Relaxed structures from a DFT study of SiBrCl2 adsorbed on Si-terminated ZrSi2(021) (axes c < a < b)

They can include metastable forms and reference structures, such as a clean host or a free molecule. Learned potentials proposed many of the starting structures, and made any amorphous part.

A slab (BrCl2Si37Zr18), relaxed in rev-vdW-DF2 with the first 30 atoms held:
58
Lattice="9.9472 0 0 -3.7619 9.2084 0 0 0 25" pbc="T T F"
Si 2.498 0.55 6
Si 4.559 3.619 6
Si 6.621 6.689 6
Si 7.399 1.712 6.352
Si -0.487 4.781 6.352
Si 1.575 7.851 6.352
Zr 9.669 0.187 7.045
Zr 1.783 3.256 7.045
Zr 3.845 6.326 7.045
Zr 4.782 1.242 7.301
Zr 6.844 4.311 7.301
Zr -1.041 7.381 7.301
Si -0.833 2.787 7.994
Si 1.229 5.856 7.994
Si 3.291 8.926 7.994
Si 2.007 0.879 8.345
Si 4.068 3.949 8.345
Si 6.13 7.018 8.345
Si 5.917 2.707 9.291
Si -1.969 5.777 9.291
Si 0.093 8.846 9.291
Si 8.756 0.8 9.642
Si 0.871 3.869 9.642
Si 2.932 6.939 9.642
Zr 3.141 2.345 10.335
Zr 5.202 5.414 10.335
Zr -2.683 8.484 10.335
Zr 6.14 0.33 10.591
Zr 8.202 3.4 10.591
Zr 0.316 6.469 10.591
Si 0.512 1.893 11.271
Si 2.565 4.949 11.271
Si 4.628 8.027 11.314
Si -2.46 6.106 11.633
Si 5.403 3.038 11.654
Si -0.408 9.196 11.654
Si 7.238 1.804 12.582
Si -0.649 4.89 12.59
Si 1.429 7.965 12.582
Si 2.261 2.936 12.984
Si 4.289 5.971 13.027
Si -3.543 9.119 13.027
Zr 6.638 4.43 13.599
Zr -1.229 7.527 13.599
Zr 4.563 1.389 13.651
Zr -0.39 2.497 13.866
Zr 1.665 5.555 13.867
Zr 3.719 8.637 13.927
Si 6.059 7.066 14.324
Si 1.849 1.046 14.541
Si 3.855 4.032 14.54
Si 7.026 1.999 14.91
Si -0.876 5.043 14.926
Si 1.168 8.087 14.91
Si 5.872 7.191 16.625
Br 4.006 8.448 17.036
Cl 5.588 5.386 17.593
Cl -2.51 8.131 17.594

A slab (BrCl2Si37Zr18), relaxed in rev-vdW-DF2 with the first 30 atoms held:
58
Lattice="9.9472 0 0 -3.7619 9.2084 0 0 0 25" pbc="T T F"
Si 2.498 0.55 6
Si 4.559 3.619 6
Si 6.621 6.689 6
Si 7.399 1.712 6.352
Si -0.487 4.781 6.352
Si 1.575 7.851 6.352
Zr 9.669 0.187 7.045
Zr 1.783 3.256 7.045
Zr 3.845 6.326 7.045
Zr 4.782 1.242 7.301
Zr 6.844 4.311 7.301
Zr -1.041 7.381 7.301
Si -0.833 2.787 7.994
Si 1.229 5.856 7.994
Si 3.291 8.926 7.994
Si 2.007 0.879 8.345
Si 4.068 3.949 8.345
Si 6.13 7.018 8.345
Si 5.917 2.707 9.291
Si -1.969 5.777 9.291
Si 0.093 8.846 9.291
Si 8.756 0.8 9.642
Si 0.871 3.869 9.642
Si 2.932 6.939 9.642
Zr 3.141 2.345 10.335
Zr 5.202 5.414 10.335
Zr -2.683 8.484 10.335
Zr 6.14 0.33 10.591
Zr 8.202 3.4 10.591
Zr 0.316 6.469 10.591
Si 0.505 1.888 11.31
Si 2.575 4.961 11.27
Si 4.628 8.018 11.27
Si -0.397 9.177 11.634
Si 5.416 3.057 11.655
Si -2.482 6.107 11.653
Si 7.254 1.826 12.583
Si -0.647 4.872 12.582
Si 1.413 7.96 12.59
Si 2.282 2.977 13.029
Si 4.323 6.007 12.978
Si -3.595 9.04 13.024
Zr 4.598 1.388 13.603
Zr -1.246 7.498 13.597
Zr 6.626 4.459 13.651
Zr -0.398 2.497 13.923
Zr 1.675 5.566 13.864
Zr 3.729 8.623 13.866
Si 1.938 0.919 14.321
Si 3.915 4.119 14.539
Si 5.918 7.099 14.538
Si 6.998 1.947 14.912
Si -0.856 5.069 14.91
Si 1.187 8.111 14.927
Si 1.651 1.103 16.605
Cl -0.064 2.319 16.877
Cl -2.491 8.548 17.611
Br 3.334 2.096 17.694

A slab (BrCl2Si37Zr18), relaxed in rev-vdW-DF2 with the first 30 atoms held:
58
Lattice="9.9472 0 0 -3.7619 9.2084 0 0 0 25" pbc="T T F"
Si 2.498 0.55 6
Si 4.559 3.619 6
Si 6.621 6.689 6
Si 7.399 1.712 6.352
Si -0.487 4.781 6.352
Si 1.575 7.851 6.352
Zr 9.669 0.187 7.045
Zr 1.783 3.256 7.045
Zr 3.845 6.326 7.045
Zr 4.782 1.242 7.301
Zr 6.844 4.311 7.301
Zr -1.041 7.381 7.301
Si -0.833 2.787 7.994
Si 1.229 5.856 7.994
Si 3.291 8.926 7.994
Si 2.007 0.879 8.345
Si 4.068 3.949 8.345
Si 6.13 7.018 8.345
Si 5.917 2.707 9.291
Si -1.969 5.777 9.291
Si 0.093 8.846 9.291
Si 8.756 0.8 9.642
Si 0.871 3.869 9.642
Si 2.932 6.939 9.642
Zr 3.141 2.345 10.335
Zr 5.202 5.414 10.335
Zr -2.683 8.484 10.335
Zr 6.14 0.33 10.591
Zr 8.202 3.4 10.591
Zr 0.316 6.469 10.591
Si 0.513 1.892 11.27
Si 2.566 4.949 11.27
Si 4.629 8.026 11.313
Si -2.46 6.107 11.634
Si 5.404 3.037 11.653
Si -0.407 9.196 11.653
Si 7.239 1.802 12.582
Si -0.649 4.89 12.589
Si 1.431 7.965 12.582
Si 2.262 2.934 12.982
Si 4.291 5.968 13.028
Si -3.541 9.117 13.029
Zr 6.639 4.427 13.598
Zr -1.226 7.527 13.599
Zr 4.565 1.388 13.651
Zr -0.387 2.496 13.865
Zr 1.666 5.553 13.865
Zr 3.723 8.635 13.928
Si 6.062 7.062 14.324
Si 1.852 1.045 14.541
Si 3.855 4.029 14.542
Si 7.029 1.997 14.91
Si -0.876 5.042 14.925
Si 1.171 8.085 14.91
Si 5.877 7.183 16.622
Br 4.007 8.43 17.036
Cl 5.609 5.376 17.59
Cl -2.495 8.118 17.579

A slab (BrCl2Si37Zr18), relaxed in rev-vdW-DF2 with the first 30 atoms held:
58
Lattice="9.9472 0 0 -3.7619 9.2084 0 0 0 25" pbc="T T F"
Si 2.498 0.55 6
Si 4.559 3.619 6
Si 6.621 6.689 6
Si 7.399 1.712 6.352
Si -0.487 4.781 6.352
Si 1.575 7.851 6.352
Zr 9.669 0.187 7.045
Zr 1.783 3.256 7.045
Zr 3.845 6.326 7.045
Zr 4.782 1.242 7.301
Zr 6.844 4.311 7.301
Zr -1.041 7.381 7.301
Si -0.833 2.787 7.994
Si 1.229 5.856 7.994
Si 3.291 8.926 7.994
Si 2.007 0.879 8.345
Si 4.068 3.949 8.345
Si 6.13 7.018 8.345
Si 5.917 2.707 9.291
Si -1.969 5.777 9.291
Si 0.093 8.846 9.291
Si 8.756 0.8 9.642
Si 0.871 3.869 9.642
Si 2.932 6.939 9.642
Zr 3.141 2.345 10.335
Zr 5.202 5.414 10.335
Zr -2.683 8.484 10.335
Zr 6.14 0.33 10.591
Zr 8.202 3.4 10.591
Zr 0.316 6.469 10.591
Si 0.512 1.887 11.297
Si 2.564 4.95 11.299
Si 4.634 8.032 11.297
Si 5.419 3.023 11.639
Si -2.448 6.114 11.634
Si -0.403 9.183 11.657
Si 7.252 1.782 12.586
Si -0.61 4.889 12.587
Si 1.43 7.949 12.588
Si 4.313 6.013 12.9
Si 2.257 2.942 13.078
Si -3.566 9.078 13.072
Zr 6.688 4.414 13.529
Zr -1.25 7.517 13.639
Zr 4.577 1.386 13.65
Zr -0.394 2.493 13.89
Zr 1.683 5.583 13.981
Zr 3.713 8.601 13.979
Si 4.089 4.125 14.448
Si 6.006 6.949 14.415
Si 1.826 1.001 14.585
Si 7.021 1.98 14.918
Si -0.89 5.033 14.918
Si 1.126 8.143 14.908
Si 4.457 5.989 16.063
Cl 3.982 8.173 16.676
Br 2.058 5.365 16.804
Cl 5.471 5.352 17.771
